Compound	Symmetry	System	Functional	Remark	Result
tantalum tin sulfide (TaSnS4)	P21/m, #11	free-standing 2D crystal, 2 layers	r2SCAN+rVV10	-	density of states within about 0.2 eV of the Fermi level 0.222 states/eV per atom
intermetallic La3Au3Al5Ga	Cm, #8	-	PET-OMat-S (machine-learned potential)	-	shear modulus (Hill average) 39.94 GPa; Young's modulus (Hill average) 100.4 GPa; highest zone-centre vibration of the computed cell 308.9 cm⁻¹; energy of mixing from LaAuGa2 and LaAuAl2 in the R-3m structure 0.554 meV/atom; Poisson's ratio (Hill average) 0.258; longitudinal speed of sound in a polycrystal 4.061 km/s
intermetallic Pt5Pd3	P4/mmm, #123	(1 1 0) slab, 5.9 Å film	optB88-vdW	doubtful	density of states within about 0.2 eV of the Fermi level 1.972 states/eV per atom
intermetallic VW2	I4/mmm, #139	Ti_V defect, 1 in 9	HSE06	-	substitution energy 0.54 eV
ordered ZnS0.4Se0.2Te0.4	Cm, #8	(0 1 0) slab, 4.0 Å film	r2SCAN	-	electron affinity 2.89 eV
ScRu2CoGa4	R-3m	(11-20) surface, 4.2 Å film	r2SCAN	-	density of states within about 0.2 eV of the Fermi level 0.479 states/eV per atom; spin polarisation near the Fermi level -6.91 %; largest spin moment on one atom 1.850 μB
YZrAs	P4/nmm	Bi substituting for As, 1 in 8	r2SCAN	-	density of states within about 0.4 eV of the Fermi level 0.724 states/eV per atom
BSi2P	I-42d, #122	(1 1 0) slab, 15.8 Å film	r2SCAN+D4	-	work function 4.82 eV
TaNb2Mo3	Cmm2	-	r2SCAN+SOC	-	density of states within about 0.2 eV of the Fermi level 0.673 states/eV per atom
Mg3YSc3	P63/m	(0001) surface, 13.1 Å film	HSE03	-	work function 3.74 eV
lanthanum carbide (LaC8)	P6/mmm, #191	-	optPBE-vdW	-	volume 11.5 Å³ per atom
manganese iron boride (MnFe2B)	I-4, #82	(1 0 0) slab, 8.3 Å film	PBEsol	doubtful	magnetic moment 0.58 μB per atom
intermetallic Pt7Cu4	P-1, #2	(0 1 0) slab, 9.2 Å film	vdW-DF-cx	doubtful: it includes the strain energy of another functional's geometry	surface energy 2.48 J/m²
CdPb3Se3Te	R3m, #160	-	HSE06	-	calculated widest gap near the Fermi level 1.043 eV; calculated gap between filled and empty levels 1.043 eV
intermetallic Sc7TaAg4Zn4	I4/mmm, #139	middle pair	PET-OMAD-S (machine-learned potential)	-	interaction energy of the pair (negative for attraction) -0.054 eV
ordered PbSe0.5Te0.5	Pmn21, #31	(1 0 0) slab, 6.8 Å film	TM	-	electron affinity 3.98 eV
intermetallic IrCo4Ni3	P3m1, #156	(11-20) slab, 6.3 Å film	PBEsol	-	surface energy 2.74 J/m²
intermetallic Au3Sn2Bi	P21/m, #11	-	PBEsol	-	density of states within about 0.4 eV of the Fermi level 0.418 states/eV per atom
intermetallic BaIrAl4	Pmma, #51	-	PBEsol	-	transverse speed of sound in a polycrystal 2.673 km/s; elastic Debye temperature 320.3 K
BaH5O3Br	P4/nmm, #129	N_O defect (1-fold site), 1 in 12	r2SCAN+D3(BJ)-ATM	-	net spin moment of the cell 1 μB
titanium ruthenium silicide (TiRuSi)	Pnma, #62	Va_Ti^{0} defect, 24-atom cell, from the pure elements	PBEsol	-	formation energy 4.05 eV
Mg7Y3Ru	P63/mmc	Ta substituting for Y, 1 in 12	r2SCAN+SOC	-	density of states within about 0.4 eV of the Fermi level 0.608 states/eV per atom
lutetium oxybromide	-	free-standing 2D crystal	HSE12s	-	electron affinity 2.90 eV
francium thallium rhodium fluoride (Fr2TlRhF6)	Fm-3m, #225	-	PBEsol	-	volume 19.7 Å³ per atom
ordered PbZr0.5Ti0.5O3	Cm, #8	N_O defect (next to 2 Zr), 1 in 18	optPBE-vdW	doubtful: it includes the strain energy of another functional's geometry	substitution energy 5.26 eV
VSe2H	R3m	sheet, 5 layers	vdW-DF3-opt1	-	cleavage energy 0.36 J/m²
barium tantalum oxide (Ba5Ta4O15)	P-3m1, #164	Bi_Ta defect (3-fold site), 1 in 4	r2SCAN	-	substitution energy 8.79 eV
VMoRu	P4/nmm	-	PBEsol	-	formation energy -0.10 eV per atom
bismuth nickel fluoride (BiNiF6)	R-3, #148	Mn_Ni defect, 1 in 4	r2SCAN	doubtful	net spin moment of the cell 7.487 μB; largest spin moment on one atom 2.586 μB
barium manganese cobalt oxide (Ba3Mn2CoO9)	R3m, #160	Co_Mn^{0} defect (site 2 of 2), 30-atom cell	r2SCAN	-	net spin moment of the cell 3.998 μB; largest spin moment on one atom 2.557 μB
intermetallic LaIr3Pt2	P6/mmm, #191	Au_Pt defect, 1 in 12	r2SCAN	-	density of states within about 0.4 eV of the Fermi level 0.752 states/eV per atom
GaAgP2S6	C2, #5	free-standing 2D crystal, 2 layers	LDA	-	calculated smallest direct gap 1.319 eV